DFT results

With the Bethe-Salpeter equation (on r²SCAN's bands), we obtain for orthorhombic indium diiodide (InI2) [Pnna, orthorhombic] a Bethe-Salpeter binding energy Eb of the first singlet exciton of 0.228 eV, an offset above S1 of the lowest singlet exciton that is not optically dark of 49 meV and an exciton singlet–triplet splitting of 25.2 meV.
With the Bethe-Salpeter equation (on r²SCAN's bands), we obtain for trigonal Li3CaV3O3H9F23 [P3, trigonal] a Bethe-Salpeter binding energy Eb of the first singlet exciton of 5.054 eV, a splitting between the lowest singlet and the lowest bright exciton of 1708 meV, an offset above S1 of the lowest singlet exciton that is not optically dark of 1703 meV, a total oscillator strength of the lowest bright exciton of 0.13 per nm³, a polarization-maximized oscillator strength of the lowest bright excitonic transition of 0.4 per nm³ and an exciton singlet–triplet splitting of 204.8 meV.
With the Bethe-Salpeter equation (on r²SCAN's bands), we obtain for cristobalite-type boron phosphate [I-4, tetragonal] (gap: G0W0) a Bethe-Salpeter binding energy Eb of the first singlet exciton of 1.386 eV, a splitting between the lowest singlet and the lowest bright exciton of 673 meV, an offset above S1 of the lowest singlet exciton that is not optically dark of 564 meV and an exciton singlet–triplet splitting of 457.4 meV.